Simulation summary

SrZrₓHf₁₋ₓO₃ (x = 0.625) (space group Pnma), substitutionally disordered alloy | r2SCAN | average volume per atom: 13.8 Å^3/atom